Computed values

We ran DFT-PBEsol on ScInN2(010) (Pmmn) (6.9 Å film) and found that its ionization potential (IP) is 4.22 eV. We ran r2SCAN+rVV10 on SnGe3(11-20) (R3m) (8.3 Å film, hydrogen-capped) and found that its ionization potential (IP) is 4.57 eV. When rock-salt cesium chloride(001) (7.1 Å film) is calculated with rVV10, the ionization potential (IP) is 5.86 eV. Measurements on CsCl (Pm-3m) find an ionisation energy of 7.71 eV (photoelectric threshold). We ran PBE+D3 on a free-standing 2D crystal of 1T-tin(IV) selenide (P-3m1) (2 layers) and found that its ionization potential (IP) is 5.95 eV. When a free-standing 2D crystal of Hf3S5Se (Cm) (1 layer) is calculated with HSE06@PBE, the ionization potential (IP) is 6.57 eV. We ran DFT-PBE on beta-gallium(III) oxide(100) (12.1 Å film) and found that its ionization potential (IP) is 7.03 eV. When the (0001) surface of alpha-quartz SiO2 (P3221) (18.4 Å film) is calculated with HSE06@PBE, the ionization potential (IP) is 9.79 eV. In experiments on SiO2 (amorphous), the ionisation energy is 9.4 eV. We ran DFT-PBEsol on a (110) slab of Ba2YNbO6 (BYNO) (Fm-3m) (6.0 Å film) and found that its ionization potential (IP) is 5.05 eV.